Simulation summary

| Formula | System | Method | Remark | Result |
|---|---|---|---|---|
| single O₂ molecule in an interstitial position in amorphous 1:5 In-Zn oxide | at a site beside a void where it rests at charge 0 as a triplet O2 molecule, with O bonded to Zn at 2.35 Å, Zn at 2.46 Å, and O bonded to Zn at 2.43 Å | DFT-r2SCAN | a learned potential made the glass; not checked against measurements, and a related check on crystals missed; one site in one model | transition level below conduction band (0/-2) 0.35 eV; transition level below conduction band (0/-1) 0.44 eV; transition level below conduction band (-1/-2) 0.26 eV |
| gas-phase ion-pair formation e⁻ + TaCl4(OtBu) → TaCl4⁻ + OtBu⁺ (rearranged) + e⁻ | - | r²SCAN-D4//ωB97X-D3(BJ) | not checked against measurements; a ground state's spin is unsure | thermochemical threshold energy at 0 K 8.46 eV |